PET-OMat-S (machine-learned potential) predicts that Au2 Cu1 Sn3 (P-3m1, no. 164) (ε_[1-100] = -1%, uniaxial) has an energy relative to the unstrained structure of 0.408 meV/atom and a σ (uniaxial, tension positive) of -0.567 GPa.
PBE predicts that Cu4 Ga1 In3 O8 (P2/m, no. 10) (at 3 gigapascals) has a conduction-band effective mass of 0.49 m₀.
CHGNet 0.3.0+D3(BJ) (machine-learned potential) gives antiperovskite Ca3SnO (Pm-3m) (+1.5% uniaxial strain along [001]) (remark: without LO-TO splitting) a highest phonon wavenumber at q = 0 (without LO–TO splitting) of 203 cm-1.
PBEsol gives Al2 In1 P3 (P3m1, no. 156) (-3.6% (0001) biaxial strain) a perpendicular strain ε<sub>⊥</sub> along the (0001) normal of 2.197 %.
PET-OMAD-S (machine-learned potential) predicts that Pb2 W1 (P6<sub>2</sub>22, no. 180) has a bulk modulus K of 111 GPa.
HSE06 predicts that a sheet of PtS2 has a valence band maximum below the vacuum level of 6.98 eV.
r2SCAN+SOC gives Au1 In1 Sn2 (P-3m1, no. 164) a ΔE<sub>f</sub> of -0.05 eV atom⁻¹.
PBE+U predicts that Cs3CuCoO4 (Cmcm) has a volume per atom of 21.3 Å^3/atom.